rock-salt titanium(IV) carbide, neutral C monovacancy, 32-site supercell by DFT (PBEsol) → average outward displacement of the defect's nearest neighbors 0.078 Å, largest atomic shift in the host crystal 0.078 Å
Fe2Ni [I4/mmm], neutral Fe vacancy, 27-atom cell by DFT (PBE) → average outward displacement of the defect's nearest neighbors -0.036 Å, largest atomic shift in the host crystal 0.130 Å
tetragonal MnCoGa2 [I4/mmm], neutral antisite Mn on the Co sublattice, 32-site supercell by DFT (PBEsol) → average outward displacement of the defect's nearest neighbors 0.004 Å, largest atomic shift in the host crystal 0.031 Å
orthorhombic Li4MoCrO8 [Amm2], neutral antisite Cr on the Li sublattice (site 2 of 3), 28-site supercell by DFT (PBEsol) → average outward displacement of the defect's nearest neighbors -0.112 Å, largest atomic shift in the host crystal 0.248 Å
trigonal Ti3Mo3Al2C4 [P3m1], neutral Ti monovacancy (site 2 of 3), 48-site supercell by DFT (PBE) → average outward displacement of the defect's nearest neighbors -0.006 Å, largest atomic shift in the host crystal 0.172 Å
Co2NiSi6 [P-3m1], neutral Si vacancy (next to 4 Co), 36-atom cell by DFT (PBEsol) (remark: doubtful: the result may have an error that comes from the set-up or the analysis) → average outward displacement of the defect's nearest neighbors -0.046 Å
BaLi2GeS4 [I-42m], neutral Ba vacancy, 32-atom cell by r2SCAN meta-GGA → average outward displacement of the defect's nearest neighbors 0.028 Å, largest atomic shift in the host crystal 0.154 Å
rhombohedral BiAlO3 [R3c], neutral Bi monovacancy, 40-site supercell by DFT (PBEsol) → average outward displacement of the defect's nearest neighbors 0.144 Å, largest atomic shift in the host crystal 0.238 Å
TaNbN2 [Cm], neutral Nb vacancy (6-fold site), 24-atom cell by DFT (PBE) → average outward displacement of the defect's nearest neighbors 0.087 Å, largest atomic shift in the host crystal 0.118 Å
Au3Ag3Sn2 [Amm2], neutral Au vacancy (site 1 of 2), 32-atom cell by DFT (PBE) → average outward displacement of the defect's nearest neighbors -0.057 Å, largest atomic shift in the host crystal 0.084 Å
W3MoS8 [P-6m2], neutral S-on-W antisite (site 2 of 2), 48-atom cell by PBE+D3(BJ) → average outward displacement of the defect's nearest neighbors 0.013 Å, largest atomic shift in the host crystal 0.064 Å
rhombohedral Zr5Al2C3 [R-3m], neutral C monovacancy (site 2 of 2), 30-site supercell by DFT (PBEsol) → average outward displacement of the defect's nearest neighbors 0.064 Å, largest atomic shift in the host crystal 0.068 Å
monoclinic ordered Ge0.5Si2.5N4 [Pm], neutral antisite Ge on the Si sublattice (site 2 of 5), 28-site supercell by DFT (PBEsol) → average outward displacement of the defect's nearest neighbors 0.077 Å, largest atomic shift in the host crystal 0.087 Å
orthorhombic niobium hemicarbide [Pnma], neutral C monovacancy, 24-site supercell by DFT (PBEsol) → average outward displacement of the defect's nearest neighbors 0.028 Å, largest atomic shift in the host crystal 0.068 Å
tetragonal SrCu2Sb2 [P4/nmm], neutral antisite Cu on the Sb sublattice (5-fold site), 30-site supercell by DFT (PBE) → average outward displacement of the defect's nearest neighbors -0.157 Å, largest atomic shift in the host crystal 0.186 Å
tetragonal ordered Ta0.5Nb0.5Ru3 [P4/mmm], neutral Ta monovacancy, 32-site supercell by DFT (PBEsol) → average outward displacement of the defect's nearest neighbors -0.082 Å, largest atomic shift in the host crystal 0.103 Å